ωB97M-V//ωB97X-D3(BJ) predicts that the gas-phase dissociative electron attachment e⁻ + B(SMe)3 → B(SMe)2 + SMe⁻ (remark: not checked against measurements) has a 0 K thermochemical threshold energy of 2.47 eV.
CCSD(T)//ωB97X-D3(BJ) predicts that the gas-phase dissociative ionization e⁻ + PdO → Pd + O⁺ + 2 e⁻ (remark: not checked against measurements) has a 0 K thermochemical threshold energy of 15.81 eV.
B2GP-PLYP-D3(BJ)//ωB97X-D3(BJ) gives ion-pair dissociation of gaseous RhBr into Rh⁺ and Br⁻ by electron impact (remark: not checked against measurements; an atom's spin-orbit lowering may be too small) a 0 K thermochemical threshold energy of 7.23 eV.
ωB97M-V//ωB97X-D3(BJ) predicts that the InI3⁻ + InI3 product channel of electron attachment to [InI3]2 in the gas phase (remark: not checked against measurements) has a 0 K thermochemical threshold energy of -1.42 eV.